DFT results

YIrPtGe2 (P4/nmm) by DFT (r2SCAN) => ω_p 4.21 eV, root mean square (RMS) electron velocity on the Fermi surface 5.83 ×10⁵ m/s, resistivity–mean free path product (ρλ) 16.8 ×10⁻¹⁶ Ω m², minimum plasma energy ħω_p 2.64 eV, largest intraband plasma frequency 4.80 eV, ρλ product along the best axis 13.1 ×10⁻¹⁶ Ω m²
Ba8PtAu4 (R-3m) by DFT (r2SCAN) => ω_p 1.73 eV, root mean square (RMS) electron velocity on the Fermi surface 3.11 ×10⁵ m/s, resistivity–mean free path product (ρλ) 55.4 ×10⁻¹⁶ Ω m², minimum plasma energy ħω_p 1.61 eV, largest intraband plasma frequency 1.97 eV, ρλ product along the best axis 47.3 ×10⁻¹⁶ Ω m²